DFT results

Hf3Rh4Ge2Si2 [Immm]; r²SCAN; shear modulus: 92.1 GPa; Young's modulus: 239 GPa; Poisson ratio: 0.30; density: 11 g/cm³; hydrostatic bulk modulus: 197 GPa; universal anisotropy index: 0.19